DFT results

r2SCAN predicts that BaCu2HfS4 (I222) (on the lattice of BaCu2HfSe4) has a mean nearest-neighbour (NN) spacing of 2.381 angstrom and a mean distance d$_{avg}$ of the 2 nearest atoms from the S site of 2.310 angstrom.
r2SCAN predicts that ZrW$_{2}$N$_{3}$ (R32) (lattice parameters set to TiW$_{2}$N$_{3}$ values) has a mean nearest-neighbour (NN) spacing of 2.147 angstrom and a mean distance d$_{avg}$ of the 6 nearest atoms from the Zr site of 2.199 angstrom.
r2SCAN predicts that Ga$_{2}$AlBN$_{4}$ (P$\bar{4}$2m) ([100], [001] shear strain component = +2.25%) has a mean nearest-neighbour (NN) spacing of 1.743 angstrom, a shortest B–neighbor distance in the first coordination shell of 1.634 angstrom and a longest B bond length in the first coordination shell of 1.658 angstrom.
r2SCAN+rVV10 predicts that Si2Br (R-3m) (on the lattice of Si2Cl) has a mean nearest-neighbour (NN) spacing of 2.250 angstrom and an average first-shell bond length around the Br site of 2.213 angstrom.
r2SCAN gives Zr$_{2}$Zn$_{2}$GaSn (P$\bar{6}$m2) (lattice parameters set to Zr$_{2}$Zn$_{2}$GaAl values) a mean nearest-neighbour (NN) spacing of 2.631 angstrom and a mean distance d$_{avg}$ of the 3 nearest atoms from the Sn site of 2.479 angstrom.
r2SCAN predicts that MnCo$_{2}$Ge (Fm$\bar{3}$m) (uniaxial strain ∥ [111]: +1.6%, transverse dimensions constant) has a mean nearest-neighbour (NN) spacing of 2.466 angstrom, a shortest Mn–neighbor distance in the first coordination shell of 2.467 angstrom and a longest Mn bond length in the first coordination shell of 2.498 angstrom.
r2SCAN predicts that Mg6NbV2Pb3 (C2/m) (on the lattice of Mg6Ti2NbPb3) has a mean nearest-neighbour (NN) spacing of 3.029 angstrom and a mean distance d$_{avg}$ of the 12 nearest atoms from the V site of 3.069 angstrom.
r2SCAN gives VNbC$_{2}$ (P$\bar{6}$m2) (lattice parameters set to TaNbC$_{2}$ values) a mean nearest-neighbour (NN) spacing of 2.136 angstrom and a mean distance d$_{avg}$ of the 5 nearest atoms from the V site of 2.166 angstrom.
PBEsol predicts that AgHTe (P21/m) (on the lattice of NaHTe) has a mean nearest-neighbour (NN) spacing of 1.801 angstrom and a mean distance d$_{avg}$ of the 10 nearest atoms from the Ag site of 2.935 angstrom.
r2SCAN gives CaSe$_{3}$ (Aea2) (lattice parameters set to CaS$_{3}$ values) a mean nearest-neighbour (NN) spacing of 2.481 angstrom and an average first-shell bond length around the Se site of 2.339 angstrom.
rVV10 predicts that Ge3S3Se2Te (P3m1) (on the lattice of Hf3S3Se2Te) has a mean nearest-neighbour (NN) spacing of 2.670 angstrom and an average first-shell bond length around the Ge site of 2.595 angstrom.
r2SCAN gives Mg3SnS4 (P4/mmm) (+3.6% shear strain between [100] and [001]) a mean nearest-neighbour (NN) spacing of 2.589 angstrom, a shortest S–neighbor distance in the first coordination shell of 2.530 angstrom and a longest S bond length in the first coordination shell of 2.816 angstrom.
r2SCAN predicts that Ga4Al3PAs6 (R3m) (on the lattice of In4Al3PAs6) has a mean nearest-neighbour (NN) spacing of 2.540 angstrom and a mean distance d$_{avg}$ of the 4 nearest atoms from the Ga site of 2.555 angstrom.
r2SCAN predicts that B20 nickel monosilicide ((001) biaxial strain, ε$_{∥}$ = -3%, ε$_{⊥}$ = 0) has a mean nearest-neighbour (NN) spacing of 2.294 angstrom, a shortest Si–neighbor distance in the first coordination shell of 2.294 angstrom and a longest Si bond length in the first coordination shell of 2.379 angstrom.
PBEsol predicts that HfVAl (P4/nmm) (on the lattice of HfVGa) has a mean nearest-neighbour (NN) spacing of 2.630 angstrom and a mean distance d$_{avg}$ of the 9 nearest atoms from the Al site of 2.671 angstrom.
r2SCAN gives ScZrW$_{4}$ (F$\bar{4}$3m) ((111) biaxial strain, ε$_{∥}$ = -2.25%, ε$_{⊥}$ = 0) a mean nearest-neighbour (NN) spacing of 2.787 angstrom, a shortest W–neighbor distance in the first coordination shell of 2.627 angstrom and a longest W bond length in the first coordination shell of 2.677 angstrom.
r2SCAN predicts that Sr$_{3}$Ca$_{3}$Pt$_{3}$Ag$_{2}$Au (C2) ((100) biaxial strain, ε$_{∥}$ = +2.4%, ε$_{⊥}$ = 0) has a mean nearest-neighbour (NN) spacing of 2.984 angstrom, a shortest Ag–neighbor distance in the first coordination shell of 2.811 angstrom and a longest Ag bond length in the first coordination shell of 3.461 angstrom.
r2SCAN gives tantalum monoboride (Cmcm) ([100], [010] shear strain component = +1.5%) a mean nearest-neighbour (NN) spacing of 2.138 angstrom, a shortest B–neighbor distance in the first coordination shell of 1.891 angstrom and a longest B bond length in the first coordination shell of 1.891 angstrom.
PBEsol gives Ca2RuRhGe2 (P-4m2) (on the lattice of Sr2RuRhGe2) a mean nearest-neighbour (NN) spacing of 2.687 angstrom and a mean distance d$_{avg}$ of the 8 nearest atoms from the Ca site of 3.122 angstrom.
HSE06 gives ordered GaSbTe$_{0.5}$S$_{1.5}$Se (P1) (lattice parameters set to Ga$_{2}$Al$_{2}$TeS$_{3}$Se$_{2}$ values) a mean nearest-neighbour (NN) spacing of 2.366 angstrom and a mean distance d$_{avg}$ of the 4 nearest atoms from the Sb site of 2.727 angstrom.
r2SCAN gives Ba$_{2}$Al$_{7}$Sn (P$\bar{4}$m2) (lattice parameters set to Ba$_{2}$Al$_{7}$Ge values) a mean nearest-neighbour (NN) spacing of 2.849 angstrom and a mean distance d$_{avg}$ of the 4 nearest atoms from the Sn site of 2.751 angstrom.
r2SCAN predicts that BaScGaTe$_{4}$ (P$\bar{4}$2m) (lattice parameters set to BaAlGaTe$_{4}$ values) has a mean nearest-neighbour (NN) spacing of 2.792 angstrom and a mean distance d$_{avg}$ of the 4 nearest atoms from the Sc site of 2.777 angstrom.
HSE06 predicts that ordered Sn$_{0.5}$Si$_{0.5}$O$_{2}$ (I$\bar{4}$) ((001) biaxial strain, ε$_{∥}$ = +4.5%, ε$_{⊥}$ = 0) has a mean nearest-neighbour (NN) spacing of 1.673 angstrom, a shortest O–neighbor distance in the first coordination shell of 1.623 angstrom and a longest O bond length in the first coordination shell of 1.623 angstrom.
r2SCAN gives rhombohedral LaTiP2 (No. 166) (with the lattice vectors of LaScP2) a mean nearest-neighbour (NN) spacing of 2.775 angstrom and a mean distance d$_{avg}$ of the 6 nearest atoms from the Ti site of 2.690 angstrom.
HSE06 predicts that AgZnScSe$_{3}$ (Cm) (lattice parameters set to AgZnGaSe$_{3}$ values) has a mean nearest-neighbour (NN) spacing of 2.453 angstrom and a mean distance d$_{avg}$ of the 4 nearest atoms from the Sc site of 2.529 angstrom.
rVV10 gives nickel thiogallate (C2/m) (uniaxial strain ∥ [010]: -4.5%, transverse dimensions constant) a mean nearest-neighbour (NN) spacing of 2.289 angstrom, a shortest S–neighbor distance in the first coordination shell of 2.242 angstrom and a longest S bond length in the first coordination shell of 2.405 angstrom.
HSE06 predicts that Rb$_{2}$HgSe (Fm$\bar{3}$m) (lattice parameters set to Cs$_{2}$HgSe values) has a mean nearest-neighbour (NN) spacing of 3.773 angstrom and a mean distance d$_{avg}$ of the 8 nearest atoms from the Rb site of 3.773 angstrom.
r2SCAN predicts that ordered Ga$_{0.8}$Al$_{0.2}$P$_{0.8}$As$_{0.2}$ (Imm2) ((010) biaxial strain, ε$_{∥}$ = +1.6%, ε$_{⊥}$ = 0) has a mean nearest-neighbour (NN) spacing of 2.396 angstrom, a shortest Ga–neighbor distance in the first coordination shell of 2.387 angstrom and a longest Ga bond length in the first coordination shell of 2.457 angstrom.
r2SCAN predicts that KYS$_{2}$ (P6$_{3}$/mmc) (lattice parameters set to RbYS$_{2}$ values) has a mean nearest-neighbour (NN) spacing of 2.916 angstrom and a mean distance d$_{avg}$ of the 6 nearest atoms from the K site of 3.301 angstrom.
r2SCAN+D3(BJ) gives Hf$_{2}$Sn$_{3}$S$_{10}$ (P$\bar{3}$m1) ([11$\bar{2}$0], [0001] shear strain component = +1.8%) a mean nearest-neighbour (NN) spacing of 2.555 angstrom, a shortest Sn–neighbor distance in the first coordination shell of 2.563 angstrom and a longest Sn bond length in the first coordination shell of 2.568 angstrom.
HSE06 gives scandium orthoniobate (I4$_{1}$/amd) (lattice parameters set to ScVO$_{4}$ values) a mean nearest-neighbour (NN) spacing of 1.837 angstrom and a mean distance d$_{avg}$ of the 4 nearest atoms from the Nb site of 1.795 angstrom.
HSE06 predicts that tetragonal AgScPbO4 (No. 82) (with the lattice vectors of AgScGeO4) has a mean nearest-neighbour (NN) spacing of 2.017 angstrom and a mean distance d$_{avg}$ of the 4 nearest atoms from the Pb site of 2.025 angstrom.